amorphous In-Ga-Zn-O (In:Ga:Zn = 1:3:2), Zn atom (bonded to 4 O; 2.96 Å from the defect) at an O vacancy (charge 0; the missing O was bonded to 1 Ga and 3 Zn; nearest metals Zn at 1.2 Å, Ga at 1.4 Å, Zn at 3.0 Å, Zn at 3.2 Å and Ga at 3.2 Å) / r2SCAN (remark: not checked against measurements; a learned potential made the glass; includes a lasting rearrangement of the glass; with the core hole its sign may differ) / Zn 1s binding energy shift without final-state effects, relative to the Zn average in the defect-free film: 0.60 eV / Zn 1s BE shift (initial state only, same atom, defective minus pristine): 0.57 eV
amorphous InZnO_x (In/Zn = 1/3), Zn atom (bonded to 4 O; 2.44 Å from the defect) (the lower in shift of 2 such) at an O vacancy holding two H (charge +2; as one H on metal and a hydroxyl; the missing O was bonded to 3 In and 1 Zn; nearest metals Zn at 1.7 Å, In at 2.0 Å, In at 2.6 Å, In at 3.0 Å and In at 3.6 Å) / r2SCAN (remark: not checked against measurements; a learned potential made the glass; without the cell's charged background, about 0.2 eV higher per unit of positive charge; with the core hole its sign may differ) / Zn 1s binding energy shift without final-state effects, relative to the Zn average in the defect-free film: 0.26 eV / Zn 1s BE shift (initial state only, same atom, defective minus pristine): 0.39 eV
amorphous In-Ga-Zn-O (In:Ga:Zn = 1:1:2), Zn atom (bonded to 4 O; 3.82 Å from the defect) at interstitial H (charge +1; as a hydroxyl; nearest metals Zn at 2.4 Å, Zn at 2.6 Å, Zn at 2.8 Å, Ga at 2.9 Å and In at 3.0 Å) / r2SCAN (remark: not checked against measurements; a learned potential made the glass; includes a lasting rearrangement of the glass; without the cell's charged background, about 0.2 eV higher per unit of positive charge; with the core hole its sign may differ) / Zn 1s binding energy shift without final-state effects, relative to the Zn average in the defect-free film: -0.04 eV / Zn 1s BE shift (initial state only, same atom, defective minus pristine): 0.07 eV
amorphous GaZnO_x (Ga/Zn = 1/1), Zn atom (bonded to 4 O; 3.92 Å from the defect) at an O vacancy holding two H (charge 0; as two H on metals; the missing O was bonded to 2 Ga and 1 Zn; nearest metals Ga at 1.7 Å, Ga at 2.9 Å, Ga at 3.1 Å, Zn at 3.6 Å and Ga at 3.7 Å) / r2SCAN (remark: not checked against measurements; a learned potential made the glass; includes a lasting rearrangement of the glass; with the core hole its sign may differ) / Zn 1s binding energy shift without final-state effects, relative to the Zn average in the defect-free film: 0.13 eV / Zn 1s BE shift (initial state only, same atom, defective minus pristine): 0.36 eV
amorphous In-Ga-Zn-O (In:Ga:Zn = 2:1:3), Zn atom (bonded to 4 O; 3.73 Å from the defect) (the higher in shift of 2 such) at interstitial H (charge -1; as H on metal; nearest metals Ga at 1.6 Å, In at 1.9 Å, Zn at 2.7 Å, Zn at 3.0 Å and Ga at 3.2 Å) / r2SCAN (remark: not checked against measurements; a learned potential made the glass; usually not the lowest form at this charge; without the cell's charged background, about 0.2 eV higher per unit of positive charge; with the core hole its sign may differ) / Zn 1s binding energy shift without final-state effects, relative to the Zn average in the defect-free film: -0.22 eV / Zn 1s BE shift (initial state only, same atom, defective minus pristine): -0.22 eV
amorphous In-Ga-Zn-O (In:Ga:Zn = 2:3:1), Zn atom (bonded to 4 O; to 5 O without the defect; 3.03 Å from the defect) at interstitial H (charge -1; as a hydroxyl; nearest metals In at 2.3 Å, Ga at 2.5 Å, Ga at 2.6 Å, Ga at 2.7 Å and Zn at 3.0 Å) / r2SCAN (remark: not checked against measurements; a learned potential made the glass; metals trap two of the electrons, and in HSE06 such forms are almost never as stable as charge +1; includes a lasting rearrangement of the glass; without the cell's charged background, about 0.2 eV higher per unit of positive charge; with the core hole its sign may differ) / Zn 1s binding energy shift without final-state effects, relative to the Zn average in the defect-free film: -0.53 eV / Zn 1s BE shift (initial state only, same atom, defective minus pristine): -0.17 eV
amorphous In-Ga-Zn-O (In:Ga:Zn = 1:3:6), Zn atom (bonded to 4 O; 3.79 Å from the defect) at an O vacancy (charge +2; the missing O was bonded to 1 In and 3 Zn; nearest metals Zn at 2.2 Å, Zn at 2.2 Å, Zn at 2.3 Å, In at 2.4 Å and Zn at 3.0 Å) / r2SCAN (remark: not checked against measurements; a learned potential made the glass; includes a lasting rearrangement of the glass; without the cell's charged background, about 0.2 eV higher per unit of positive charge; with the core hole its sign may differ) / Zn 1s binding energy shift without final-state effects, relative to the Zn average in the defect-free film: 0.22 eV / Zn 1s BE shift (initial state only, same atom, defective minus pristine): -0.13 eV
amorphous InZnO_x (In/Zn = 1/2), Zn atom (bonded to 3 O; to 4 O without the defect; 2.46 Å from the defect) at an O vacancy (charge 0; the missing O was bonded to 5 Zn; nearest metals Zn at 1.7 Å, Zn at 1.8 Å, Zn at 2.0 Å, Zn at 2.1 Å and Zn at 2.5 Å) / r2SCAN (remark: not checked against measurements; a learned potential made the glass; it may ionize in a larger cell; with the core hole its sign may differ) / Zn 1s binding energy shift without final-state effects, relative to the Zn average in the defect-free film: 0.60 eV / Zn 1s BE shift (initial state only, same atom, defective minus pristine): 0.48 eV
amorphous GaZnO_x (Ga/Zn = 1/5), Zn atom (bonded to 4 O; 3.86 Å from the defect) at an O vacancy holding two H (charge +2; as one H on metal and a hydroxyl; the missing O was bonded to 4 Zn; nearest metals Zn at 1.9 Å, Zn at 1.9 Å, Zn at 2.3 Å, Zn at 2.9 Å and Zn at 3.1 Å) / r2SCAN (remark: not checked against measurements; a learned potential made the glass; without the cell's charged background, about 0.2 eV higher per unit of positive charge; with the core hole its sign may differ) / Zn 1s binding energy shift without final-state effects, relative to the Zn average in the defect-free film: 0.01 eV / Zn 1s BE shift (initial state only, same atom, defective minus pristine): 0.11 eV
amorphous GaZnO_x (Ga/Zn = 1/2), Zn atom (bonded to 4 O; 3.70 Å from the defect) at an O vacancy with one H 2.8 Å away (charge -1; as H on metal; the missing O was bonded to 3 Ga; the metals nearest to the vacant site are Ga at 1.5 Å, Ga at 1.6 Å, Ga at 2.5 Å, Zn at 3.3 Å and Zn at 3.7 Å) / r2SCAN (remark: not checked against measurements; a learned potential made the glass; metals trap two of the electrons, and in HSE06 such forms are almost never as stable as charge +1; without the cell's charged background, about 0.2 eV higher per unit of positive charge; with the core hole its sign may differ) / Zn 1s binding energy shift without final-state effects, relative to the Zn average in the defect-free film: -0.35 eV / Zn 1s BE shift (initial state only, same atom, defective minus pristine): -0.36 eV
a-InGaZnO$_4$ (low density, 5.24 g/cc), Zn atom (bonded to 4 O; 2.52 Å from the defect) at interstitial H (charge +1; as a hydroxyl; nearest metals Zn at 2.5 Å, In at 2.7 Å, Zn at 3.0 Å, Zn at 3.1 Å and Ga at 3.4 Å) / r2SCAN (remark: not checked against measurements; a learned potential made the glass; includes a lasting rearrangement of the glass; without the cell's charged background, about 0.2 eV higher per unit of positive charge; with the core hole its sign may differ) / Zn 1s binding energy shift without final-state effects, relative to the Zn average in the defect-free film: 0.03 eV / Zn 1s BE shift (initial state only, same atom, defective minus pristine): 0.16 eV
amorphous In-Ga-Zn-O (In:Ga:Zn = 5:1:6), Zn atom (bonded to 4 O; 3.59 Å from the defect) at an O vacancy holding one H (charge +1; as H on metal; the missing O was bonded to 2 In and 2 Zn; nearest metals Zn at 1.7 Å, In at 2.0 Å, In at 2.6 Å, Zn at 2.8 Å and Zn at 3.0 Å) / r2SCAN (remark: not checked against measurements; a learned potential made the glass; without the cell's charged background, about 0.2 eV higher per unit of positive charge; with the core hole its sign may differ) / Zn 1s binding energy shift without final-state effects, relative to the Zn average in the defect-free film: -0.44 eV / Zn 1s BE shift (initial state only, same atom, defective minus pristine): 0.04 eV
amorphous InZnO_x (In/Zn = 1/1), Zn atom (bonded to 4 O; 3.54 Å from the defect) (the lower in shift of 2 such) at an O vacancy (charge +2; the missing O was bonded to 1 In and 2 Zn; nearest metals Zn at 2.0 Å, In at 2.1 Å, Zn at 2.4 Å, Zn at 3.4 Å and Zn at 3.4 Å) / r2SCAN (remark: not checked against measurements; a learned potential made the glass; includes a lasting rearrangement of the glass; without the cell's charged background, about 0.2 eV higher per unit of positive charge; with the core hole its sign may differ) / Zn 1s binding energy shift without final-state effects, relative to the Zn average in the defect-free film: -0.02 eV / Zn 1s BE shift (initial state only, same atom, defective minus pristine): 0.01 eV
amorphous In-Ga-Zn-O (In:Ga:Zn = 2:1:2), Zn atom (bonded to 4 O; 3.53 Å from the defect) at an O vacancy holding one H (charge -1; as H on metal; the missing O was bonded to 1 In, 1 Ga and 1 Zn; nearest metals Ga at 1.5 Å, Zn at 1.9 Å, In at 2.0 Å, Zn at 3.4 Å and Zn at 3.7 Å) / r2SCAN (remark: not checked against measurements; a learned potential made the glass; it may ionize in a larger cell; metals trap two of the electrons, and in HSE06 such forms are almost never as stable as charge +1; without the cell's charged background, about 0.2 eV higher per unit of positive charge; with the core hole its sign may differ) / Zn 1s binding energy shift without final-state effects, relative to the Zn average in the defect-free film: -0.25 eV / Zn 1s BE shift (initial state only, same atom, defective minus pristine): 0.21 eV
amorphous InZnO_x (In/Zn = 2/1), Zn atom (bonded to 4 O; 3.76 Å from the defect) at an O vacancy holding two H (charge +2; as one H on metal and a hydroxyl; the missing O was bonded to 4 In; nearest metals In at 2.1 Å, In at 2.3 Å, In at 2.3 Å, In at 2.7 Å and Zn at 3.7 Å) / r2SCAN (remark: not checked against measurements; a learned potential made the glass; without the cell's charged background, about 0.2 eV higher per unit of positive charge; with the core hole its sign may differ) / Zn 1s binding energy shift without final-state effects, relative to the Zn average in the defect-free film: -0.22 eV / Zn 1s BE shift (initial state only, same atom, defective minus pristine): -0.03 eV
amorphous In-Ga-Zn oxide (In:Ga:Zn = 1:1:4), Zn atom (bonded to 4 O; 3.72 Å from the defect) at interstitial H (charge -1; as a hydroxyl; nearest metals Zn at 2.3 Å, Zn at 2.7 Å, Zn at 2.7 Å, Ga at 2.8 Å and In at 2.8 Å) / r2SCAN (remark: not checked against measurements; a learned potential made the glass; metals trap two of the electrons, and in HSE06 such forms are almost never as stable as charge +1; includes a lasting rearrangement of the glass; without the cell's charged background, about 0.2 eV higher per unit of positive charge; with the core hole its sign may differ) / Zn 1s binding energy shift without final-state effects, relative to the Zn average in the defect-free film: -0.07 eV / Zn 1s BE shift (initial state only, same atom, defective minus pristine): -0.10 eV